DFT results

Na2CaCrRe2B6P12 (space group Cm) / hybrid DFT (HSE06) / theoretical density 4.64 g/cc / energy relative to competing phases 118 meV per atom
Nb2VO4 (space group Pnnm) / r2SCAN+U / theoretical density 6.19 g/cc / energy relative to competing phases -22 meV per atom
C18H5 (space group P2/m) / r2SCAN+rVV10 / theoretical density 1.83 g/cc / energy relative to competing phases 67 meV per atom / atomization energy per atom 6.54 eV per atom
Zr2BeSiTe (space group P-6m2) / DFT (r2SCAN) / theoretical density 6.28 g/cc / atomization energy per atom 5.35 eV per atom / Fermi-level density of states 0.237 per eV per atom
RbCrTiV2O8 (space group Cm) / r2SCAN+U / theoretical density 4.63 g/cc / energy relative to competing phases 12 meV per atom
Na2GeICl3 (space group Imm2) / r2SCAN+rVV10 / theoretical density 3.08 g/cc / atomization energy per atom 3.12 eV per atom
Li6MoO6 (space group R-3) / DFT (r2SCAN) / theoretical density 3.21 g/cc / energy relative to competing phases 13 meV per atom / atomization energy per atom 4.68 eV per atom
Ac2Sn2O7 (space group Fd-3m) / DFT (r2SCAN) / theoretical density 8.18 g/cc / energy relative to competing phases -105 meV per atom / atomization energy per atom 5.80 eV per atom
Ag2AuGe2Si3P6 (space group I-42m) / DFT (r2SCAN) / theoretical density 5.19 g/cc / energy relative to competing phases 6 meV per atom / atomization energy per atom 3.82 eV per atom
Tl2In4Ga4Te19 (space group P-4) / DFT (r2SCAN) / theoretical density 5.97 g/cc / energy relative to competing phases 19 meV per atom / atomization energy per atom 2.69 eV per atom
Na2ZrO3 (space group C2/m), no spin / r2SCAN+U / theoretical density 4.13 g/cc [experiment: Na2ZrO3 (hexagonal): density 4 g/cm³]
DyScHg2 (space group Fm-3m) / DFT (r2SCAN) / theoretical density 10.85 g/cc / energy relative to competing phases 8 meV per atom / Fermi-level density of states 0.81 per eV per atom
K2CuVSe2S2 (space group P-1) / DFT (r2SCAN) / theoretical density 3.28 g/cc / energy relative to competing phases 2 meV per atom / atomization energy per atom 3.78 eV per atom
Ga2OF4 (space group P-1) / DFT (r2SCAN) / theoretical density 5.13 g/cc / energy relative to competing phases 35 meV per atom / atomization energy per atom 4.39 eV per atom
HfNb2Sn (space group P42/mmc) / DFT (r2SCAN) / theoretical density 10.22 g/cc / energy relative to competing phases 64 meV per atom / atomization energy per atom 5.82 eV per atom / Fermi-level density of states 1.25 per eV per atom
GeOsS (space group Pmn21) / r2SCAN+rVV10 / theoretical density 10.25 g/cc / energy relative to competing phases -25 meV per atom / atomization energy per atom 5.57 eV per atom
AuSbSe (space group Pca21) / r2SCAN+D4 / theoretical density 8.33 g/cc / energy relative to competing phases 25 meV per atom
TaMo3 (space group P4/mmm) / DFT (r2SCAN) / theoretical density 12.07 g/cc / energy relative to competing phases 15 meV per atom / atomization energy per atom 6.34 eV per atom / Fermi-level density of states 0.41 per eV per atom
Bi4Sn3Te4 (space group R-3m) / r2SCAN+rVV10 / theoretical density 7.79 g/cc / energy relative to competing phases 28 meV per atom / atomization energy per atom 2.95 eV per atom / Fermi-level density of states 0.54 per eV per atom
orthorhombic PrBO3 / hybrid DFT (HSE06) / theoretical density 5.51 g/cc / energy relative to competing phases -84 meV per atom
PbBi2Se4 (space group R-3m) / r2SCAN+rVV10 / theoretical density 7.70 g/cc / atomization energy per atom 3.22 eV per atom
CaSnN2 (space group Fd-3m) / DFT (r2SCAN) / theoretical density 5.95 g/cc / atomization energy per atom 4.33 eV per atom
ScTc2SiC (space group Cmcm) / DFT (r2SCAN) / theoretical density 6.67 g/cc / atomization energy per atom 6.30 eV per atom / Fermi-level density of states 0.581 per eV per atom
Cs3MoO4 (space group Pnma) / r2SCAN+U / theoretical density 4.70 g/cc / energy relative to competing phases 37 meV per atom